Computed values

interstitial gallium near the interface between amorphous SiO2 and amorphous InGaZnO4 in model 2, on the a-SiO2 side, 2.3 Å from interface 2, bonds to O: 4 at charge +3, 1 at charge +1 by HISS (remark: one site in one model; shallow levels aren't counted; its depth differs with its charge) => stable charge state at the VBM of amorphous InGaZnO4 3 e, stable defect charge for the Fermi level at the bottom of the conduction band of amorphous InGaZnO4 1 e
tungsten on the gallium site with added fluorine near the interface of a-HfO2 on a-InGaZnO4, d_int = 2.8 Å (in a-InGaZnO4, from interface #1) by TASK (remark: one site in one model; shallow levels aren't counted; its depth differs with its charge) => stable charge state at the VBM of amorphous InGaZnO4 2 e, stable defect charge for the Fermi level at the bottom of the conduction band of amorphous InGaZnO4 1 e